| crystal | space group | method | result |
|---|---|---|---|
| Ga2IrLiMg3Pt | P-3m1 | r2SCAN+rVV10 | density 7.49 g/cc; signed distance to the hull of all other phases (positive above) 24 meV atom⁻¹; cohesive energy Ec 3.92 eV per atom; electronic density of states at the Fermi level N(EF) 0.43 per eV per atom |
| CuNb7S16 | P2/c | optB88-vdW | density 4.36 g/cc; signed distance to the hull of all other phases (positive above) 51 meV atom⁻¹; electronic density of states at the Fermi level N(EF) 0.57 per eV per atom |
| Ag4Hg3Se9Sn2 | P1 | r2SCAN+rVV10 | density 6.79 g/cc; signed distance to the hull of all other phases (positive above) 28 meV atom⁻¹; cohesive energy Ec 2.81 eV per atom |
| SrCa3Mn8O16 | Pm | r2SCAN+U | density 4.85 g/cc; signed distance to the hull of all other phases (positive above) 50 meV atom⁻¹ |
| N6Pt15Rh4Ti13 | Pm-3m | r²SCAN | density 13.24 g/cc; signed distance to the hull of all other phases (positive above) 122 meV atom⁻¹; cohesive energy Ec 6.30 eV per atom; electronic density of states at the Fermi level N(EF) 0.64 per eV per atom |
| V4C3 | Cmmm | r²SCAN | density 5.76 g/cc; signed distance to the hull of all other phases (positive above) 62 meV atom⁻¹; cohesive energy Ec 6.50 eV per atom; electronic density of states at the Fermi level N(EF) 0.61 per eV per atom |
| BeCuGaSe3 | Cc | r2SCAN+rVV10 | density 5.25 g/cc; signed distance to the hull of all other phases (positive above) 25 meV atom⁻¹; cohesive energy Ec 3.85 eV per atom |
| CaAl4SiN6 | P21 | r²SCAN | density 3.24 g/cc; signed distance to the hull of all other phases (positive above) 88 meV atom⁻¹; cohesive energy Ec 5.64 eV per atom |